First-principles data

| crystal | space group | case | method | surface energy σ [J m⁻²] |
|---|---|---|---|---|
| PtRhCoFe6Mn | P4mm, #99 | (103) slab | DFT (r2SCAN) | 2.37 |